Calculated properties

formula	system	theory	remark	n-type Schottky barrier with polarisation pointing away from the interface [eV]	electron barrier height for polarization directed toward the interface [eV]	hole Schottky barrier height with polarization pointing away from the interface [eV]	φBp at the interface where P points from the film into the electrode [eV]
shorted capacitor of tetragonal (P4mm) BaTiO3 (001) on SrO-ended SrRuO3(001) and under SrO-ended SrVO3(001)	17 cation planes thick, ending in TiO2, cubic perovskite SrRuO3 and cubic perovskite SrVO3 strained to fit the film, abrupt single-domain model, polarized away from the top interface, reached by spontaneous reversal from the opposite polarity	PBEsol with a finer k-mesh on r2SCAN+rVV10 geometries	the same calculation in HSE06 missed its lab check; sensitive to spin; a band edge is near the Fermi level in r2SCAN+rVV10, so carriers may spill into the film	0.43	0.04	1.39	1.78
a shorted capacitor of polar (Pca21) ZrO2 (001) between Mo(110) electrodes	8 cation planes thick, bcc Mo strained to fit the film, abrupt single-domain model, polarization counted from cubic fluorite, with 1/2 O removed for each outermost cation at its top interface, polarized toward the top interface	LDA on r2SCAN+rVV10 geometries	the same calculation in HSE06 missed its lab check	1.11	0.82	2.71	3.00
ferroelectric orthorhombic (Pca2_1) Hf0.5Zr0.5O2(111) sandwiched between short-circuited Pt(111) electrodes	6 cation planes thick, ordered alloy, fcc Pt strained to fit the film, abrupt single-domain model, polarization counted from cubic fluorite, with Nb in place of all the outermost cations and 1/2 O added for each outermost cation at its top interface, polarized away from the top interface	TASK on r2SCAN+rVV10 geometries	the same calculation in HSE06 missed its lab check; an electrode reconstructed	2.29	2.86	2.99	2.43
a shorted capacitor of wurtzite Ga0.67Sc0.33N (0001) between Ni-ended NiAl(001) electrodes	8 cation planes thick, ordered alloy with zigzag chains of the rarer cation, CsCl-type NiAl strained to fit the film, abrupt single-domain model	PBEsol with a finer k-mesh on r2SCAN+rVV10 geometries	the same calculation in HSE06 missed its lab check	1.81	1.36	1.23	1.67